the reaction 7 AlH3(N(CH3)3)(g) + Ti(CH3)Cl3(g) → Al3Ti(s) + AlH2(CH3)(g) + 3 AlH2Cl(g) + 7 N(CH3)3(g) + 13/2 H2(g) by r2SCAN+rVV10//rev-vdW-DF2 (remark: this method missed its lab check, putting depositions too far uphill) => electronic energy of reaction 3.07 eV, ΔrG at 200 °C, pi = 1 bar for every gas -3.41 eV, ΔrG at 300 °C, pi = 1 bar for every gas -4.64 eV, ΔrG at 400 °C, pi = 1 bar for every gas -5.87 eV